Calculations on a (11-20) film of HfSiC2 (about 10 Å thick (on the ordered crystal's own axes), with Ti for the outermost Hf) with GGA-PBEsol yield a mean nearest-neighbour distance of 1.917 Å, a thickness between the outermost atoms of 8.270 Å and a distance from a substituent to the closest unsubstituted atom of the slab of 1.960 Å.

With GGA-PBEsol, we obtain for C substituting for B (site 1 of 4) in B12AsP (space group R3m) (1 in 48) an energy of substitution of 2.84 eV.

Calculations on the (010) face of nickel trialuminide (space group Pnma) (3.7 Å thick layer) with GGA-PBE yield a specific surface energy of 1.66 J m-2.

Calculations on Al3InSb3N (space group R3m) with DFT-LDA yield a near-Fermi-level density of states (DOS, window half-width ≈ 0.4 eV) of 0.304 states/eV per atom and a mixing enthalpy with respect to P-43m In4Sb3N and P-43m Al4Sb3N of -13.19 meV/atom.

With optB86b-vdW, we obtain for an atomically thin sheet of MoW2S3Se3 (space group Cm) (2L) (remark: doubtful) an IP of 5.53 eV.

Calculations on Zn3Hg2S4Se (space group R3m) with r²SCAN yield an effective mass of electrons of 0.11 m_0.

Calculations on SnSi2 (space group P3m1) with HSE yield a computed band gap of 0.59 eV.

Calculations on F substituting for O (site 2 of 6) in Pb3ZrTi2O9 (space group Pmm2) (1 in 18) with r²SCAN (remark: doubtful) yield a total magnetization of the cell of 0.250 μ_B and a max. atomic spin moment ms of 0.209 μ_B.

Calculations on an atomically thin sheet of In2SeS (space group P-3m1) (1 monolayer) with PBE+D3 (remark: doubtful) yield an IP of 6.26 eV.

Calculations on the (001) face of Al2Ti (space group Cmcm) (7.5 Å thick layer) with r²SCAN yield a computed band gap of 0.00 eV.

With GGA-PBEsol, we obtain for a (110) thin film of cadmium selenide (thickness t ≈ 9 Å) a computed minimum vertical band gap of 1.354 eV.

With PET-OMAD-S (machine-learned potential), we obtain for the (10-11) face of GST124 (space group R-3m) (11.0 Å thick layer) a specific surface energy of 0.34 J m-2.

Calculations on sodium lanthanum tungstate (space group C2) with HSE06@PBE yield a computed largest eigenvalue gap in the neighborhood of the Fermi level of 5.951 eV and a computed energy gap between occupied and unoccupied states of 5.951 eV. When NaLaW2O8 (I41/a) is measured, the optical gap is 4.07 eV (powder, UV absorption spectroscopy).

Calculations on the (10-10) face of Nb5TaN6 (space group P-62m) (4.4 Å thick layer) with MACE-MPA-0 (machine-learned potential) yield a specific surface energy of 2.53 J m-2.

With DFT-LDA, we obtain for α-silicon nitride a ρ_calc of 3.226 g cm⁻³, a mean nearest-neighbour distance of 1.720 Å, a lattice parameter along the a axis of 7.720 Å, a length of lattice vector c of 5.596 Å and a mean nearest-neighbour (NN) distance of silicon for a coordination number of 4 of 1.728 Å. Experimentally, it has a density of 3.2 g/cm³ (α, 300 K) and a = 7.8 Å (α, hexagonal).

Calculations on Ti_Sc (site 3 of 3) in InZn2Sc3O8 (space group Cm) (1/6 substitution) with GGA-PBEsol yield an energy of substitution of 1.38 eV.